Simulation summary

Cd₃O₂S in No. 9, oxygen self-interstitial
functional: r2SCAN with HSE06 band edges
zero-phonon energy for hole capture at a centre of charge 0: 0.67 eV
Franck-Condon shift d_FC for capture of a hole by a center of charge 0: 0.38 eV
mean phonon energy E_ph for capture of a hole by the 0 charge state: 34 meV
classical nonradiative hole-trapping barrier (defect charge 0 before capture): 0.06 eV

tausonite (strontium titanium trioxide), titanium self-interstitial
functional: hybrid DFT (HSE06)
remark: The perfect crystal gains by a distortion that a defect or a carrier set off in the larger supercell, so it is probably unstable at 0 K, and these numbers are for the undistorted form
zero-phonon energy for hole capture at a centre of charge +3: 2.53 eV
Franck-Condon shift d_FC for capture of a hole by a center of charge +3: 0.93 eV
mean phonon energy E_ph for capture of a hole by the +3 charge state: 61 meV
lower limit on the Huang–Rhys factor for hole capture by a center of charge +3: 15.2
classical nonradiative hole-trapping barrier (defect charge +3 before capture): 0.69 eV
free-to-bound emission peak (radiative hole capture, initial q = +3): 1.60 eV